Computed values

Task: estimate the r2SCAN result for N substituting for O in o-hafnium dioxide (Pca21) (lattice site of multiplicity 4 and Wyckoff letter a, bonded to 3 Hf and 1 O, bond lengths averaging 2.21 Å).
Answer: Q_Bader(N), q = +5 0.37 e, Q_Bader(N), q = +4 0.05 e, Q_Bader(N), q = +3 -0.28 e, Q_Bader(N), q = +2 -0.53 e, Q_Bader(N), q = 0 -1.30 e and Q_Bader(N), q = -1 -1.71 e